HSE06 on r²SCAN geometries run on amorphous In-Ga-Zn oxide (In:Ga:Zn = 10:1:1), O atom (bonded to 3 In and 1 Zn; 2.83 Å from the defect) at interstitial H (charge -1; as H on metal; nearest metals In at 1.8 Å, Zn at 2.7 Å, In at 2.9 Å, In at 3.3 Å and Ga at 3.3 Å) (remark: such values missed their lab check; a learned potential made the glass; the structure isn't a minimum in HSE06; usually not the lowest form at this charge) finished: quadrupole coupling C_Q of ¹⁷O = 3.34 MHz
DD-r²SCAN run on beta-gallium oxide, molybdenum substituting for gallium, Ga site with O coordination number 6 and average bond distance 2.00 Å, supercell moment 2 μB for charge +1, 3 μB for charge 0 (remark: the host also self-traps holes; such values missed their lab check) finished: vertical emission energy if radiative (hole capture at charge 0) = 2.59 eV, vertical photoionization energy (hole release from charge +1) = 4.70 eV
DFT-PBEsol run on bare wurtzite ZnO(10-10), band of the antisymmetric Hf-O stretch of O bonded to Hf and three Zn (mixed with the Zn-O stretch of O bonded to Hf and three Zn; one mode per cell) at the reacting site after the step HfCl4 → HfCl3* + Cl*, 1.3 nm² cell (remark: not checked against measurements; the product may have lower forms; less sure, as it couples to atoms that were held) finished: infrared intensity (per cell, field normal to the surface) = 0.3 km/mol
rev-vdW-DF2//r²SCAN+rVV10 run on bare cubic TaN(100), distorted, reaction Hf(NMe2)3* → Hf(NMe2)2* + NMe2* (further dissociation; following Hf(NMe2)4 → Hf(NMe2)3* + NMe2*; the grafted Hf is bonded to one N of the surface), 1.54 nm² cell (remark: not checked against measurements; its electronic state is in doubt; the ideal slab's distortion is peculiar to this cell) finished: activation barrier = 1.29 eV, reverse barrier = 0.32 eV
r²SCAN on r²SCAN+rVV10 geometries run on Si0.5Ge0.5(100)-p(2×2) (clean, asymmetric-dimer model), C atom (bonded to 3 H and Si; one of 2 alike) of intact adsorbed SiMe2(NMe2)2, adsorbate coverage of 0.82 per nm² (remark: one random arrangement of the alloy; at best metastable, as a reacted form is lower) finished: Bader charge of C (ground state) = -0.82 e, Bader charge of C (with the core hole, counting its charge) = -1.48 e, adsorbate's gain of Bader electrons with the core hole (which overstates the charge transfer) = 0.13, range of the initial-state C 1s shifts over the like atoms (highest less lowest) = 0.09 eV
r²SCAN on HSE06 geometries run on α-Al2O3 (R-3c), Hf on Al's site next to interstitial O, charge 0, spin 1/2, about C1 symmetry, nucleus: Al with 6 O at 1.83 to 2.03 Å, 1.91 Å from the atom with the most spin (remark: this charge is never the stable one; the isotropic part lacks core polarization) finished: isotropic ²⁷Al hyperfine coupling a = -12.1 MHz, axial ²⁷Al hyperfine coupling b (A∥ = a + 2b) = 0.77 MHz
LAK on r²SCAN geometries run on amorphous In-Ga-Zn oxide (In:Ga:Zn = 1:2:1), O atom (bonded to 1 In, 1 Ga and 1 Zn at 1.82 to 2.11 Å), defect-free, quenched sample 8 (remark: such values missed their lab check; a learned potential made the glass) finished: quadrupole coupling C_Q of ¹⁷O = 3.98 MHz
PBEsol on rescaled r²SCAN geometries run on Ru2Al3 (I4/mmm), B trapped at a vacancy of Al, the lowest of the inequivalent Al sites, B next to 4 Ru and 1 Al, including the vacancy's formation, B taken from α-rhombohedral B, removed Al referred to the pure element (remark: not checked against measurements) finished: solution energy (without zero-point energy) = 1.14 eV